splitting of CH$_3$NH$_2$* into CH$_3$* + NH$_2$* on the mixed aluminum/scandium-terminated Al$_3$Sc(111) surface; harmonic transition-state theory on r²SCAN+rVV10//rev-vdW-DF2 (remark: the same calculation in rev-vdW-DF2 missed its lab check on barriers); log10(k$_1$/s⁻¹), forward step, T = 200 °C: -5.9; log10(k$_1$/s⁻¹), forward step, T = 300 °C: -2.5; log10(k$_1$/s⁻¹), forward step, T = 400 °C: -0.1; log10(k$_{rev}$/s⁻¹) at 300 °C, per site at unit coverages: -9.5; log10 of the reactive sticking coefficient at 300 °C: -8.5
reaction Ru(EtCp)2* → Ru(cyclo[C(CHCH3)CHCHCHCH])(EtCp)* + H* on Ru/Si-terminated CsCl-type RuSi(110); harmonic transition-state theory on RPBE//rev-vdW-DF2 (remark: the reactant is unbound in this method, so this means little); log10(k$_1$/s⁻¹), forward step, T = 200 °C: -2.6; log10(k$_1$/s⁻¹), forward step, T = 300 °C: 0.1; log10(k$_1$/s⁻¹), forward step, T = 400 °C: 2.0
the reaction cyclo[CH2CH2CH2CH2CH2]* → cyclo[CH2CH2CH2CH2CH]* + H* on Mo(110); harmonic transition-state theory on rev-vdW-DF2 (remark: this method missed its lab check on barriers); log10(k$_1$/s⁻¹), forward step, T = 200 °C: 7.0; log10(k$_1$/s⁻¹), forward step, T = 300 °C: 7.9; log10(k$_1$/s⁻¹), forward step, T = 400 °C: 8.5; log10(k$_{rev}$/s⁻¹) at 300 °C, per site at unit coverages: 1.9; log10 of the reactive sticking coefficient at 300 °C: -3.2
CH$_3$C(CH)O_ads → CH$_3$C(C)O_ads + H_ads on aluminum-terminated RuAl(100); harmonic transition-state theory on optB88-vdW//rev-vdW-DF2 (remark: the same calculation in rev-vdW-DF2 missed its lab check on barriers; a much lower path may exist); log10(k$_1$/s⁻¹), forward step, T = 200 °C: -3.6; log10(k$_1$/s⁻¹), forward step, T = 300 °C: -0.8; log10(k$_1$/s⁻¹), forward step, T = 400 °C: 1.2; log10(k$_{rev}$/s⁻¹) at 300 °C, per site at unit coverages: 1.5
the reaction SiHOC(CH3)(CHC(CH3)(O))* → acac* + SiH* on Ir(211), acac: acetylacetonate; harmonic transition-state theory on optB88-vdW//rev-vdW-DF2 (remark: the same calculation in rev-vdW-DF2 missed its lab check on barriers); log10(k$_1$/s⁻¹), forward step, T = 200 °C: 7.4; log10(k$_1$/s⁻¹), forward step, T = 300 °C: 8.4; log10(k$_1$/s⁻¹), forward step, T = 400 °C: 9.2; log10(k$_{rev}$/s⁻¹) at 300 °C, per site at unit coverages: 4.1
cyclo[CCHCH$_2$CHCHCHCH$_2$CH]* + O* → cyclo[CCCH$_2$CHCHCHCH$_2$CH]* + OH* on Rh(111); harmonic transition-state theory on rev-vdW-DF2 (remark: this method missed its lab check on barriers); 200 °C forward rate constant per site at unit coverages, log10(k/s⁻¹): 0.6; 300 °C forward rate constant per site at unit coverages, log10(k/s⁻¹): 2.8; 400 °C forward rate constant per site at unit coverages, log10(k/s⁻¹): 4.4; log10(k$_{rev}$/s⁻¹) at 300 °C, per site at unit coverages: 3.8
dissociation of adsorbed CH$_3$C(C)CHC(CH$_3$)CH$_2$O into adsorbed CH$_3$C(C)CHC(CH$_3$)CHO and H on Ru(0001); harmonic transition-state theory on RPBE//rev-vdW-DF2; log10(k$_1$/s⁻¹), forward step, T = 200 °C: 7.5; log10(k$_1$/s⁻¹), forward step, T = 300 °C: 8.6; log10(k$_1$/s⁻¹), forward step, T = 400 °C: 9.3; log10(k$_{rev}$/s⁻¹) at 300 °C, per site at unit coverages: 4.4
reaction Ta(N(CH3)2)3(NH)* → Ta(N(CH3)2)3N* + H* on N-terminated ε-TaN(10-11); harmonic transition-state theory on rev-vdW-DF2 (remark: this method missed its lab check on barriers); log10(k$_1$/s⁻¹), forward step, T = 200 °C: 0.4; log10(k$_1$/s⁻¹), forward step, T = 300 °C: 2.6; log10(k$_1$/s⁻¹), forward step, T = 400 °C: 4.1; log10(k$_{rev}$/s⁻¹) at 300 °C, per site at unit coverages: -5.9